DFT results

MoV(110) [Pm-3m], film thickness 8.6 Å by DFT (LDA) => electron work function 4.50 eV